Computed values

When RhPt$_3$Si$_4$ in Pm, monoclinic is calculated with DFT-r2SCAN, the states at the Fermi level is 0.22 per eV per atom.

We ran DFT-r2SCAN on Sc$_3$ZrAl$_8$ in R3m, rhombohedral and found that its states at the Fermi level is 0.39 per eV per atom.

When Y$_5$CSe$_4$ in I4/m, tetragonal is calculated with DFT-r2SCAN, the states at the Fermi level is 0.43 per eV per atom.

When Sr2Au4InGe3 in P-4m2 is calculated with DFT-r2SCAN, the states at the Fermi level is 0.38 per eV per atom.

We ran DFT-r2SCAN on Zr$_2$VMn$_3$ in R-3m, rhombohedral and found that its states at the Fermi level is 0.50 per eV per atom.

When Pd6Sn2Se in P-62m is calculated with DFT-r2SCAN, the states at the Fermi level is 0.28 per eV per atom.

We ran DFT-r2SCAN on Sc$_5$In$_4$ in P6$_3$/mcm, hexagonal and found that its states at the Fermi level is 0.68 per eV per atom.

We ran DFT-r2SCAN on Sc$_3$HfPd$_4$ in R-3m, rhombohedral and found that its states at the Fermi level is 0.63 per eV per atom.

We ran DFT-r2SCAN on In4GaSn4 in P2/m and found that its states at the Fermi level is 0.51 per eV per atom.

When Y$_2$Sc$_3$S$_7$ in C2/m, monoclinic is calculated with DFT-r2SCAN, the states at the Fermi level is 0.12 per eV per atom.

We ran DFT-r2SCAN on BaAg$_{10}$Ga$_2$ in Fmmm, orthorhombic and found that its states at the Fermi level is 0.28 per eV per atom.

We ran DFT-r2SCAN on Ti$_2$Mn$_4$Ga$_3$C$_3$ in C2/c, monoclinic and found that its states at the Fermi level is 0.44 per eV per atom.

When Zr$_2$CuAuGa$_2$ in P3m1, trigonal is calculated with DFT-r2SCAN, the states at the Fermi level is 0.27 per eV per atom.

We ran DFT-r2SCAN on Pd$_2$PtTe$_2$ in Ibam, orthorhombic and found that its states at the Fermi level is 0.66 per eV per atom.

When Ca$_2$Pd$_4$ZnSb$_3$ in P-4m2, tetragonal is calculated with DFT-r2SCAN, the states at the Fermi level is 0.41 per eV per atom.

When Fe$_2$Rh$_5$Ge in Pbam, orthorhombic is calculated with DFT-r2SCAN, the states at the Fermi level is 0.41 per eV per atom.

We ran r²SCAN+rVV10 on KBeTiTe$_3$ in P2$_1$/m, monoclinic and found that its states at the Fermi level is 0.12 per eV per atom.

We ran DFT-r2SCAN on Sc$_7$Si$_2$Te$_2$ in Imm2, orthorhombic and found that its states at the Fermi level is 0.59 per eV per atom.

When Fe$_8$Al$_4$C in Pmm2, orthorhombic is calculated with DFT-r2SCAN, the states at the Fermi level is 0.51 per eV per atom.

We ran DFT-r2SCAN on BaGa$_2$Ge$_2$ in P-3m1, trigonal and found that its states at the Fermi level is 0.15 per eV per atom.

When CaPd$_{12}$ in P6/mmm, hexagonal is calculated with DFT-r2SCAN, the states at the Fermi level is 1.24 per eV per atom.

When Ca$_8$Pd$_2$Bi in C2/m, monoclinic is calculated with DFT-r2SCAN, the states at the Fermi level is 0.56 per eV per atom.

We ran DFT-r2SCAN on Cu6GeSi in P4/mmm and found that its states at the Fermi level is 0.31 per eV per atom.

When Ag$_{14}$AuGa in Amm2, orthorhombic is calculated with DFT-r2SCAN, the states at the Fermi level is 0.25 per eV per atom.

We ran DFT-r2SCAN on Ti$_4$C$_2$BiSb in P-6m2, hexagonal and found that its states at the Fermi level is 0.70 per eV per atom.

When La$_3$Ga$_4$Ge in I4/mcm, tetragonal is calculated with DFT-r2SCAN, the states at the Fermi level is 0.53 per eV per atom.

We ran DFT-r2SCAN on La$_5$Rh$_4$ in Pnma, orthorhombic and found that its states at the Fermi level is 0.58 per eV per atom.

When Y2TiTaSi2 in P-4m2 is calculated with DFT-r2SCAN, the states at the Fermi level is 0.55 per eV per atom.

We ran DFT-r2SCAN on Ce$_6$PuCoSn$_2$ in Fm-3m, cubic and found that its states at the Fermi level is 0.57 per eV per atom.

We ran DFT-r2SCAN on ScAu$_7$Zn$_5$ in Imm2, orthorhombic and found that its states at the Fermi level is 0.36 per eV per atom.

When Fr3MoS4 in Pmmn is calculated with r²SCAN+rVV10, the states at the Fermi level is 0.40 per eV per atom.

We ran DFT-r2SCAN on rock-salt HgSe in Fm-3m, cubic and found that its states at the Fermi level is 0.59 per eV per atom.